Computed values

1. CsSn₉Se₁₂S₆ (P3̄m1): r2SCAN+rVV10 mass per unit volume 4.22 g/cm3, E_compound − E_competing phases 31 meV atom⁻¹, atomization energy per atom 3.47 eV/atom, total density of states (TDOS) at E_F 0.24 per eV per atom
2. NiCu₄Al (P6̄): r2SCAN mass per unit volume 8.11 g/cm3, E_compound − E_competing phases 57 meV atom⁻¹, atomization energy per atom 4.14 eV/atom, total density of states (TDOS) at E_F 0.35 per eV per atom
3. α-lanthanum disulfide: r2SCAN+rVV10 mass per unit volume 4.88 g/cm3, E_compound − E_competing phases -12 meV atom⁻¹, atomization energy per atom 5.64 eV/atom [observed: LaS2 (phase not stated): cohesive energy = 377.81 kcal/mol; LaS2 (tetragonal): density = 4.9 g/cm³]
4. Ca₃HgMo₄O₁₆ (P4̄): r2SCAN+rVV10 mass per unit volume 5.21 g/cm3, E_compound − E_competing phases 7 meV atom⁻¹, atomization energy per atom 5.68 eV/atom
5. Zn9C8H12Cl18 (C2): r2SCAN mass per unit volume 2.51 g/cm3, E_compound − E_competing phases 22 meV atom⁻¹, atomization energy per atom 3.53 eV/atom
6. Ta₃V₁₄S₃₂ (P3m1): r2SCAN mass per unit volume 4.15 g/cm3, E_compound − E_competing phases 17 meV atom⁻¹, atomization energy per atom 4.86 eV/atom, total density of states (TDOS) at E_F 0.25 per eV per atom
7. LiAgAu2Ti2O6 (Ama2): r2SCAN mass per unit volume 7.96 g/cm3, E_compound − E_competing phases -2 meV atom⁻¹, atomization energy per atom 5.17 eV/atom
8. Fe₅RhB₂O₁₂ (P2₁/m): r2SCAN+U mass per unit volume 5.12 g/cm3, E_compound − E_competing phases 25 meV atom⁻¹
9. Ni₁₅Zn₁₂Al₂As₂ (C2/m): r2SCAN mass per unit volume 8.31 g/cm3, E_compound − E_competing phases 31 meV atom⁻¹, atomization energy per atom 3.52 eV/atom, total density of states (TDOS) at E_F 0.34 per eV per atom
10. Bi₂Ge₃Te₆ (R3m): optB86b-vdW mass per unit volume 6.93 g/cm3, E_compound − E_competing phases 31 meV atom⁻¹, total density of states (TDOS) at E_F 0.13 per eV per atom [observed: density = 7.15 g/cm³ (directly measured density)]
11. LiInAlSbN₄ (Pc): r2SCAN+rVV10 mass per unit volume 5.28 g/cm3, atomization energy per atom 4.26 eV/atom
12. Sr₅Ce₂O₈ (Cmcm): r2SCAN mass per unit volume 5.50 g/cm3, E_compound − E_competing phases 31 meV atom⁻¹, atomization energy per atom 5.81 eV/atom